Calculated properties

TASK on r²SCAN geometries run on F-43m SiGe containing 8.7×10²⁰ cm⁻³ of N_Ge defects (3.7% of Ge sites), ordered alloy, periodic neutral dopants on 3m-symmetry sites, pristine r2SCAN cell, no SOC (remark: not checked against measurements; another form is close in energy, and other methods may prefer it) finished: calculated mean in-gap impurity-band position ⟨EIB⟩ − E_VBM (minority spin) = 0.92 eV, calculated minimum energy E_min of the impurity-derived minority-spin gap states (vs. VBM) = 0.22 eV, calculated top of the minority-spin in-gap impurity band relative to the VBM = 1.26 eV, in-gap impurity band (IB) occupancy for minority spin = 0.0 %, fraction of the minority-spin in-gap impurity band localized on N = 12 %, contribution of the atoms neighboring N to the minority-spin in-gap impurity band = 33 %